DFT results

Compound, Symmetry, Theory, Remark, Result
Cl6CsRbSr2, "Cmmm, orthorhombic", PBEsol+D3(BJ), -, shear modulus (Hill average) 9.94 GPa; Young's modulus (Hill average) 26.58 GPa; highest zone-centre vibration of the computed cell 249.7 cm⁻¹; Poisson's ratio (Hill average) 0.337; longitudinal speed of sound in a polycrystal 3.589 km/s; transverse speed of sound in a polycrystal 1.780 km/s
ordered RuGe0.5Sn0.5, "P4/mmm, tetragonal", MACE-MPA-0 (machine-learned potential), -, shear modulus (Hill average) 66.53 GPa; Young's modulus (Hill average) 179.7 GPa; elastic constant C11 323.8 GPa; elastic constant C12 131.1 GPa; elastic constant C13 151.8 GPa; elastic constant C33 288.8 GPa
ClCsF6, "R-3m, rhombohedral", PET-MAD-S 1.6 (machine-learned potential), -, shear modulus (Hill average) 5.33 GPa; Young's modulus (Hill average) 14.11 GPa; elastic constant C11 20.95 GPa; elastic constant C12 7.46 GPa; elastic constant C13 10.89 GPa; elastic constant C33 20.12 GPa
CaGe3S4, Pm, DFT-LDA, doubtful: this method may have relaxed the cell to another structure than the given one, shear modulus (Hill average) 32.58 GPa; Young's modulus (Hill average) 80.66 GPa